First-principles data

[HSE06] V_O+H complex in a-InZnO with In:Zn = 1:1, mean over 3 sites with 1 In and 2 Zn nearby (remark: a learned potential made the glass; not checked against measurements; leaves out levels buried in the valence band; some of its traps are shallow in r2SCAN, and may ionise in a larger cell): filled Kohn-Sham defect level relative to the conduction band minimum (charge -1) = -0.26 eV
[DD-PBE0] hydrogen interstitial defect in amorphous In-Ga-Zn oxide of metal composition In:Ga:Zn = 5:1:6, avg. over sites (remark: a learned potential made the glass; not checked against measurements; leaves out levels buried in the valence band, so may be too shallow; some of its traps are shallow in r2SCAN, and may ionise in a larger cell): filled Kohn-Sham defect level relative to the conduction band minimum (charge -1, as a hydroxyl beside two trapped electrons) = -1.38 eV
[HISS] hydrogen interstitial defect in amorphous In-Ga-Zn oxide of metal composition In:Ga:Zn = 1:4:1, avg. over sites (remark: a learned potential made the glass; not checked against measurements; leaves out levels buried in the valence band, so may be too shallow; some of its traps are shallow in r2SCAN, and may ionise in a larger cell): filled Kohn-Sham defect level relative to the conduction band minimum (charge -1, as a hydroxyl beside two trapped electrons) = -1.89 eV
[HSE06 (relaxed in HSE06)] single H atom trapped in an O vacancy in amorphous InGaZnO₄, cooled at 270 K/ps, avg. over sites (remark: a learned potential made the glass; not checked against measurements; leaves out levels buried in the valence band, so may be too shallow; some of its traps are shallow in r2SCAN, and may ionise in a larger cell): filled Kohn-Sham defect level relative to the conduction band minimum (charge -1) = -1.00 eV
[r2SCAN] V_O defect in amorphous In-Zn oxide, In/Zn = 1/3, avg. over sites (remark: a learned potential made the glass; probably too shallow; leaves out levels buried in the valence band, so may be too shallow; some of its traps are shallow in r2SCAN, and may ionise in a larger cell): filled Kohn-Sham defect level relative to the conduction band minimum (charge 0) = -0.30 eV
[DD-PBE0] interstitial H in amorphous In-Ga-Zn oxide (In:Ga:Zn = 4:2:3), mean over sites (remark: a learned potential made the glass; not checked against measurements; leaves out levels buried in the valence band, so may be too shallow; some of its traps are shallow in r2SCAN, and may ionise in a larger cell): filled Kohn-Sham defect level relative to the conduction band minimum (charge -1, as a hydroxyl beside two trapped electrons) = -1.45 eV
[DD-PBE0] V_O+H complex in a-InZnO with In:Zn = 5:1, avg. over sites (remark: a learned potential made the glass; not checked against measurements; leaves out levels buried in the valence band, so may be too shallow; some of its traps are shallow in r2SCAN, and may ionise in a larger cell): filled Kohn-Sham defect level relative to the conduction band minimum (charge -1) = -1.11 eV